With r2SCAN, we obtain for RuSc6Te2 [P-62m, hexagonal] (uniaxial [1-100] strain of -1.5%) an energy relative to the unstrained structure of -1.898 meV/atom and a uniaxial tensile stress (negative in compression) of -0.254 GPa.
With PET-OMat-S (machine-learned potential), we obtain for B19 AuTi [Pmma, orthorhombic] (uniaxial ε_[010] = +1.5%, ε_⊥ = 0) an energy relative to the unstrained structure of 1.619 meV/atom and a uniaxial tensile stress (negative in compression) of 2.049 GPa.
Calculations on Al3GeSc2Si [P-1, triclinic] (+4.5% biaxial strain parallel to (001)) with PET-OMat-S (machine-learned potential) yield an energy relative to the unstrained structure of 34.91 meV/atom and a mean in-plane stress σ_∥ (positive = tensile) of 6.364 GPa.
With LDA, we obtain for kesterite-type copper zinc germanium sulfide (uniaxial [110] strain of -2%) an energy relative to the unstrained structure of 2.511 meV/atom and a uniaxial tensile stress (negative in compression) of -2.186 GPa.
Calculations on Co6Cu2IrRu6 [Cm, monoclinic] (uniaxial [001] strain of +1.6%) with PET-OMat-S (machine-learned potential) (remark: not the ground state) yield an energy relative to the unstrained structure of 3.189 meV/atom and a uniaxial tensile stress (negative in compression) of 5.034 GPa.
Calculations on Cl2FLa [P63/mmc, hexagonal] (biaxially strained by +1.6% in the (0001) plane, cell otherwise fixed) with vdW-DF-C09 (remark: doubtful: it relaxed to a cell whose proportions differ from the given one's by over 8%) yield an energy relative to the unstrained structure of 6.596 meV/atom and a mean in-plane stress σ_∥ (positive = tensile) of 2.744 GPa.
Calculations on AsC2SbSc4 [P-6m2, hexagonal] (+1% biaxial strain parallel to (11-20)) with PET-MAD-S 1.6 (machine-learned potential) yield an energy relative to the unstrained structure of 1.899 meV/atom and a mean in-plane stress σ_∥ (positive = tensile) of 1.730 GPa.
With MACE-MPA-0 (machine-learned potential), we obtain for LuOPZn [R-3m, rhombohedral] (uniaxial ε_[0001] = +2.4%, ε_⊥ = 0) an energy relative to the unstrained structure of 5.279 meV/atom and a uniaxial tensile stress (negative in compression) of 4.230 GPa.
Calculations on Be3Hg3SeTe5 [P3m1, trigonal] (uniaxial [0001] strain of +1%) with r2SCAN yield an energy relative to the unstrained structure of 0.755 meV/atom and a uniaxial tensile stress (negative in compression) of 0.886 GPa.
With rigid-ion Morse (force field), we obtain for BaZrO3 (barium zirconate) [I4/mcm, tetragonal] (+2.25% shear deformation between [110] and [001]) (remark: doubtful) an energy relative to the unstrained structure of 1.935 meV/atom and a τ_shear of 1.865 GPa.
With MS1, we obtain for Na2O6SeZr [R-3, rhombohedral] (+2% biaxial strain parallel to (0001)) an energy relative to the unstrained structure of 6.235 meV/atom and a mean in-plane stress σ_∥ (positive = tensile) of 5.561 GPa.
Calculations on Co7Fe [Fm-3m, cubic] (-2% biaxial strain parallel to (001)) with CHGNet 0.3.0 (machine-learned potential) yield an energy relative to the unstrained structure of 2.604 meV/atom and a mean in-plane stress σ_∥ (positive = tensile) of -2.211 GPa.
With EAM (force field), we obtain for Ta3Ti2W3 [Immm, orthorhombic] (uniaxial [001] strain of -0.8%) an energy relative to the unstrained structure of 0.790 meV/atom and a uniaxial tensile stress (negative in compression) of -1.869 GPa.
With MACE-MPA-0 (machine-learned potential), we obtain for Pb4Cu4TeSSe4 [P-1] (-1.2% biaxial strain in the (100) plane) an energy relative to the unstrained structure of 0.835 meV/atom and a mean in-plane stress σ_∥ (positive = tensile) of -0.460 GPa.
With MACE-MPA-0 (machine-learned potential), we obtain for V2OH2F2 [C2/c] (+2.4% shear strain between [010] and [001]) an energy relative to the unstrained structure of 0.536 meV/atom and a τ_shear of 0.887 GPa.
Calculations on LaSO [Cmce] (-3.6% biaxial strain in the (010) plane, other dimensions held) with PBEsol yield an energy relative to the unstrained structure of 37.44 meV/atom and a mean in-plane stress σ_∥ (positive = tensile) of -9.374 GPa.
Calculations on MgAu2Ga [Fm-3m] (+1.6% biaxial strain in the (001) plane) with PBEsol (remark: doubtful: the k-mesh, or the interpolation on it, may be too coarse) yield an energy relative to the unstrained structure of -0.514 meV/atom and a mean in-plane stress σ_∥ (positive = tensile) of -0.026 GPa.
With MACE-MPA-0+D3(BJ) (machine-learned potential), we obtain for tungstenite (tungsten disulfide) [P63/mmc, hexagonal] (+2.4% shear deformation between [1-100] and [0001]) an energy relative to the unstrained structure of 0.505 meV/atom and a τ_shear of 0.390 GPa.
With r2SCAN, we obtain for Sb2Te3 [R-3c] (+2% uniaxial strain along [1-100]) an energy relative to the unstrained structure of -1.466 meV/atom and a uniaxial tensile stress (negative in compression) of -0.021 GPa.
Calculations on spinel Ge2N4Si (-2.25% biaxial strain parallel to (001)) with PET-OMat-S (machine-learned potential) yield an energy relative to the unstrained structure of 15.17 meV/atom and a mean in-plane stress σ_∥ (positive = tensile) of -11.71 GPa.
With PET-OMat-S (machine-learned potential), we obtain for As2GaIn3Sb2 [Amm2, orthorhombic] (-2% biaxial strain parallel to (010)) an energy relative to the unstrained structure of 7.243 meV/atom and a mean in-plane stress σ_∥ (positive = tensile) of -1.855 GPa.
Calculations on Al4Ga2N3P3 [Cm, monoclinic] (-2% biaxial strain parallel to (100)) with PBEsol yield an energy relative to the unstrained structure of 9.142 meV/atom and a mean in-plane stress σ_∥ (positive = tensile) of -4.875 GPa.
With rVV10, we obtain for AlGaTe2 [Cm, monoclinic] (+3% biaxial strain parallel to (001)) an energy relative to the unstrained structure of 12.32 meV/atom and a mean in-plane stress σ_∥ (positive = tensile) of 1.953 GPa.
With PET-OMAD-S (machine-learned potential), we obtain for Bi10La6NbTi [P-31m, trigonal] (-0.5% biaxial strain parallel to (0001)) an energy relative to the unstrained structure of 0.465 meV/atom and a mean in-plane stress σ_∥ (positive = tensile) of -0.527 GPa.